First-principles data

formula & space group & system & method & remark & result \\
\hline
HZO & Pc & complex of a carbon-for-oxygen substitution and a strontium-for-hafnium substitution (C$_{O}$–Sr$_{Hf}$), C1-symmetry defect of charge 0 at a 3-fold coordinated oxygen site, polar orthorhombic structure with alternating (001) layers of hafnium and zirconium & DFT (r2SCAN) & the structure may be metastable in r2SCAN & ⟨d(C–O)⟩ over 2 O neighbors of the defect C 1.502 Å; total spin magnetic moment 0 Bohr magnetons \\
baddeleyite (zirconia) & - & complex of a carbon-for-oxygen substitution and a niobium-for-zirconium substitution (C$_{O}$–Nb$_{Zr}$), charge state +3, 3-fold coordinated O site, C1 symmetry & PBEsol at r2SCAN's lattice & - & ⟨d(C–O)⟩ over 2 O neighbors of the defect C 1.481 Å \\